Calculated properties

Formula  Space group  Case  lab value  Theory  Remark  Result
TiNi5Cu2  I4/mmm  +1.6% biaxial strain in the (001) plane, other dimensions held  -  PBEsol  doubtful: the average over energy may be far from the value at the Fermi level itself, and can even change the other way  density of states within about 0.2 eV of the Fermi level 0.720 states/eV per atom
hafnium platinum germanide (Hf2PtGe)  P21/m, No. 11  -  -  PBEsol  -  density of states within about 0.2 eV of the Fermi level 0.646 states/eV per atom
lanthanum oxide (La4O3)  I4/mmm, No. 139  +1% biaxial strain parallel to (001)  -  TPSS  -  density of states within about 0.2 eV of the Fermi level 0.725 states/eV per atom
FeRhAu intermetallic  P4/nmm, No. 129  -  -  r2SCAN  doubtful: it relaxed to a cell whose proportions differ from the given one's by over 8%  density of states within about 0.2 eV of the Fermi level 0.542 states/eV per atom; spin polarisation near the Fermi level -43.93 %; largest spin moment on one atom 3.302 μB
ZrPdSi  P-62m  -  -  HSE06  -  density of states within about 0.2 eV of the Fermi level 0.284 states/eV per atom
A15 Mo3Ge  -  -  -  LDA (VWN)  doubtful  density of states within about 0.2 eV of the Fermi level 0.439 states/eV per atom
Pd3In intermetallic  Pm-3m, No. 221  +2.4% biaxial strain parallel to (110)  -  SCAN+rVV10  -  density of states within about 0.2 eV of the Fermi level 0.762 states/eV per atom; mean Fermi velocity 3.753 10⁵ m/s; energy relative to the unstrained cell 12.31 meV/atom; mean in-plane stress, positive in tension 5.482 GPa
Pt5Ag  P4/mmm  -0.8% biaxial strain in the (100) plane  -  r2SCAN  -  density of states within about 0.2 eV of the Fermi level 1.319 states/eV per atom; energy relative to the unstrained cell 1.792 meV/atom; mean in-plane stress, positive in tension -2.409 GPa
Ru3CoPtNi intermetallic  P4mm, No. 99  -  -  AM05  -  density of states within about 0.2 eV of the Fermi level 1.354 states/eV per atom; spin polarisation near the Fermi level -2.84 %; largest spin moment on one atom 0.883 μB
MoPt3 intermetallic  Pm-3m, No. 221  +0.75% biaxial strain parallel to (001)  -  LDA  -  density of states within about 0.2 eV of the Fermi level 1.554 states/eV per atom; mean Fermi velocity 2.747 10⁵ m/s; largest spin moment on one atom 0.017 μB
iron arsenide (FeAs)  I41md, No. 109  -  FeAs (MnP type): ordered moment 0.5 μB (for Fe, helical magnetic structure)  WC  -  density of states within about 0.2 eV of the Fermi level 0.919 states/eV per atom; mean Fermi velocity 2.392 10⁵ m/s; spin polarisation near the Fermi level -41.29 %; largest spin moment on one atom 2.076 μB
niobium vanadium fluoride (NbVF6)  Fm-3m, No. 225  -  -  r2SCAN  not the ground state  density of states within about 0.2 eV of the Fermi level 0.868 states/eV per atom; spin polarisation near the Fermi level -96.05 %; largest spin moment on one atom 2.577 μB
Hg2Pb3S3Se2  Imm2, No. 44  -  -  vdW-DF2  -  density of states within about 0.2 eV of the Fermi level 0.103 states/eV per atom
RuCu4Au4 intermetallic  I4/mmm, No. 139  same cell size and shape as RuCu4Ni4  -  r2SCAN  -  density of states within about 0.2 eV of the Fermi level 0.629 states/eV per atom
hafnium chromium aluminum carbide (Hf3CrAl2C2)  P3m1, No. 156  -  -  WC  doubtful: the average over energy may be far from the value at the Fermi level itself, and can even change the other way  density of states within about 0.2 eV of the Fermi level 0.455 states/eV per atom
Sc3ZrAu2  P4/mmm  -  -  AM05  -  density of states within about 0.2 eV of the Fermi level 0.924 states/eV per atom